Simulation summary

## SnGeSi5C3 (No. 8)
rMS-RPBEl results
remark: doubtful: it includes the strain energy of another functional's geometry
energy relative to the composition-weighted average of SnGeSi8 and SnGeC8 in their Cm forms: -118.9 meV atom⁻¹

## Sr3MgIn (001) surface (No. 63), 11.5 Å slab
HSE06 results
calculated energy gap: 0.00 eV

## Ba3Sr3Ir3Al2Ga (No. 8)
PET-OMat-S (machine-learned potential) results
transverse wave speed c_T in a polycrystalline solid: 1.235 km s⁻¹
Debye temperature (elastic): 126.3 K

## Fe3Co2Ni (110) surface (No. 99), 3.5 Å slab
r²SCAN results
calculated energy gap: 0.00 eV

## ordered Si0.75Ge0.25C (No. 38)
N12 results
cell volume per atom: 10.9 A^3/atom

## PtNiGe2 (No. 11), point defect Au_{Pt}, 12.5% Au doping
r²SCAN results
a: 5.448 Å
b-axis lattice constant: 3.629 Å
unit-cell parameter c: 6.077 Å
avg. dopant–NN distance (10 neighbors): 2.742 Å
lattice volume change on a per-atom basis: 0.771 %

## K2AgCuF6 (No. 139), neutral point defect He_{i}, 30-atom simulation cell, with respect to the elemental phases
PBEsol results
defect formation energy: 0.65 eV

## Zr4IrPt (No. 124), neutral point defect Pt_{i}, 24-atom simulation cell, with respect to the elemental phases
r²SCAN results
defect formation energy: 0.38 eV

## TaCo3 (P63/mmc)
HSE03 results
DOS near E_F (about ±0.2 eV): 0.595 states/eV per atom

## Cs2IrFCl5 (No. 107), neutral point defect V_{Cl} (site 2 of 2), supercell of 36 atoms
PBEsol results
DOS near E_F (about ±0.4 eV): 0.648 states/eV per atom
spin polarisation near the Fermi level: -30.49 %
cell spin magnetic moment: 2.997 μB
largest on-site spin moment: 0.433 μB

## ordered Hf0.5Ti0.5B2 (No. 119), point defect Nb_{Ti}, on 1 of 9 sublattice sites
r2SCAN+rVV10+SOC results
substitutional energy: 0.58 eV

## Mg4ZrAg5 (P4/mmm), (110) surface, 4.5 Å film
mBEEF results
work function φ: 3.78 eV